Calculated properties

clean Co(0001) surface, Cl atom (in BCl; bonded to B) of reacted BCl3 (split into BCl (on Co) and 2 × Cl (on Co)), coverage 1.19 × 10¹⁴ cm⁻² by PBEsol ΔSCF on r2SCAN+rVV10 geometries (remark: not checked against measurements; other products may be lower) -> core-level Cl 2p3/2 binding-energy shift (relative to Cl bonded to B in gaseous BCl3, after adding the adsorbate-free surface's work function) -2.70 eV
one gold atom on an unsupported 1H-phase WSe₂ monolayer with one selenium vacancy on the upper side by r2SCAN+rVV10 (remark: this method missed its lab check) -> binding energy (at its deepest site, against the free atom, positive if bound) 3.20 eV, energy relative to the free atom (at the transition state for passing through) 2.47 eV, energy relative to bulk Au (at its deepest site) 0.62 eV, energy relative to bulk Au (at the transition state for passing through) 6.28 eV, energy relative to an adatom on the pristine sheet (at its deepest site) -2.25 eV, energy relative to an adatom on the pristine sheet (at the transition state for passing through) 3.42 eV
F atom transfer from adsorbed SiFCH₃ to the Si-terminated TaSi₂(10-12) surface, leaving SiCH₃* by optB88-vdW//rev-vdW-DF2 (remark: not checked against measurements) -> reaction energy (each species adsorbed separately) -0.25 eV
α-cristobalite SiO2(101) with 4.9 single silanols per nm², band of the Si-H stretch of SiH2 bonded to two O (2 modes per cell) at the reacting site after the step O-SiH2I* + H2O → O-SiH2(OH)* + HI (earlier: SiH2I2 binds at O-H and loses I as HI), 1.6 nm² cell by DFT-PBEsol (remark: not checked against measurements; the product may have lower forms; rough, from few k-points) -> infrared intensity (per cell, summed over both in-plane directions) 160 km/mol
otherwise H-covered Ge(110), band of the rock of GeH3 bonded to Ge (2 modes per cell) at the reacting site before the step GeH3* → GeH* + H2(g) (at two bonded surface atoms (Ge-GeH3 and Ge-H)), 1.4 nm² cell by DFT-PBEsol (remark: not checked against measurements) -> infrared intensity (per cell, field normal to the surface) 2.0 km/mol
Ti(HBr)(NH)Br₃ on the N/Ti-terminated (100) surface of TiN by RPBE//rev-vdW-DF2 (remark: the same calculation in rev-vdW-DF2 missed its lab check) -> formation energy (against Ti(s), HBr(g), NH3(g) and H2(g)) -5.55 eV
the gas-phase dissociation ICl⁺ → I + Cl⁺ by ωB97M-V//ωB97X-D3(BJ) (remark: not checked against measurements) -> dissociation energy at 0 K 5.08 eV
pristine α-Al₂O₃(0001), F atom (bonded to Si; one of 2 alike) of intact adsorbed SiF4, coverage 0.73 × 10¹⁴ cm⁻² by r2SCAN on r2SCAN+rVV10 geometries (remark: partly dissociated, with a bond stretched by over 18%; a bond of the surface opens) -> Bader charge of F (ground state) -0.82 e, Bader charge of F (with the core hole, counting its charge) 0.01 e, adsorbate's gain of Bader electrons with the core hole (which overstates the charge transfer) 0.13
CH₂Cl → CHCl + H (gas phase) by CCSD(T)//ωB97X-D3(BJ) (remark: not checked against measurements; a ground state's spin is unsure; spin-contaminated) -> bond dissociation energy at 0 K 4.33 eV
2V_S (adjacent, same sublayer) in free-standing monolayer 1T-SnS₂ by DFT-HSE06 (remark: the same atoms are lower as another defect; such values missed their lab check) -> transition level above valence band (+1/0) 1.54 eV, transition level below conduction band (+1/0) 0.99 eV, transition level relative to the vacuum level (+1/0) -5.91 eV, transition level above valence band (0/-1) 2.55 eV, transition level below conduction band (0/-1) -0.02 eV, transition level relative to the vacuum level (0/-1) -4.89 eV
clean Mo(110) surface, surface Mo atom (bonded to 10 Mo, and to N and C of the adsorbate; 0.1 Å above the adsorbate-free surface's top heavy atom) beside the adsorbed product of the step NMe2* → MeN=CH2* + H* (earlier: NMe2 is adsorbed alone), coverage 0.89 × 10¹⁴ cm⁻² by PBEsol ΔSCF on r2SCAN+rVV10 geometries (remark: its lab check passed, but had no case like this; the product may have lower forms) -> core-level Mo 3d5/2 binding energy (from the Fermi level, calibrated to one measured line) 227.88 eV, core-level Mo 3d5/2 binding-energy shift (relative to the substrate's own line) -0.01 eV
wurtzite AlN [P63mc], N on Al's site, charge -1, spin 1/2, about Cs symmetry, nucleus: N with 1 N at 1.45 Å and 3 Al at 1.92 to 2.06 Å, 1.45 Å from the atom with the most spin, mean of 2 alike by DFT-HSE06 -> net p spin on the atom (in its PAW sphere) 0.057 electrons
gas-phase dissociation (SiMeCl2)2 → CH3SiClSiCl2CH3 + Cl, parent molecule: 1,1,2,2-tetrachloro-1,2-dimethyldisilane by CCSD(T)//ωB97X-D3(BJ) (remark: not checked against measurements) -> bond dissociation energy at 0 K 4.72 eV
SiCl₂I₂* → SiClI₂* + Cl* on Ni/Si-terminated NiSi(111) by r2SCAN+rVV10//rev-vdW-DF2 (remark: not checked against measurements) -> reaction energy (each species adsorbed separately) -1.84 eV
Ruddlesden-Popper-type Ba₂ZrO₄, no external stress by DFT-PBEsol (remark: not checked against measurements) -> energy relative to 1 perovskite BaZrO3 + 1 rock-salt BaO -171.5 meV per formula unit
Al(CH3CH(CH2)CH3)(dmap) adsorbed on Al-terminated θ-CuAl2(001), dmap: 1-dimethylamino-2-propoxide by rev-vdW-DF2 -> shortest bond from adsorbate Al to surface Al 2.62 Å, shortest bond from adsorbate O to surface Al 1.90 Å, Al-C bond length within the adsorbate 2.00 Å, longest C-C bond length within the adsorbate 1.54 Å, Al-O bond length within the adsorbate 1.89 Å, C-O bond length within the adsorbate 1.45 Å